Computed values

We ran DFT (PBE) on VNbN2 (P3m1) (at a pressure of 3 GPa) and found that its cell parameter a is 3.088 Å, its unit-cell edge length c is 5.720 Å, its density is 6.042 g/cc, its avg. NN distance r_NN is 1.900 Å, its d_min(Nb–first shell) is 2.012 Å and its first-shell Nb bond distance (max.) is 2.114 Å.

When t-HfO2 is calculated with DFT-LDA, the calculated band gap is 4.5 eV. In experiments on HfO2 (phase not stated), the band gap is 5.55 eV.

When TiHfO4 (Cmmm) is calculated with DFT (PBEsol), the calculated band gap is 2.2 eV. Experiment gives TiHfO4 (orthorhombic, Pbcn) an optical gap of 3.42 eV (nanostructure, nanocrystalline sputtered film, allowed indirect transition, optical transmission).

We ran DFT (PBEsol) on AgCu2Sn (Pmn2_1) (+0.5% (001) biaxial strain) and found that its density of states within about 0.2 eV of the Fermi energy is 0.286 states/eV per atom and its mean in-plane stress σ_∥ (positive = tensile) is 0.831 GPa.

We ran DFT-LDA on MnFeCo3Ni3 (P-4m2) (at a pressure of 12 GPa) and found that its magnetic moment per atom is 1.1 Bohr magnetons per atom.

We ran DFT (PBEsol) on Ru (-1% (0001) biaxial strain) and found that its density of states within about 0.2 eV of the Fermi energy is 0.758 states/eV per atom, its average Fermi velocity is 7.111 10⁵ m/s and its mean in-plane stress σ_∥ (positive = tensile) is -7.688 GPa.

We ran DFT (PBE) on TiVSi2 (Cmmm) (at 8 GPa) and found that its cell parameter a is 3.426 Å, its unit-cell parameter b is 4.153 Å, its unit-cell edge length c is 7.388 Å, its density is 4.896 g/cc, its avg. NN distance r_NN is 2.494 Å and its d_min(Ti–first shell) is 2.570 Å.

We ran WC on TiMn2 Laves phase and found that its density of states within about 0.4 eV of the Fermi energy is 1.282 states/eV per atom.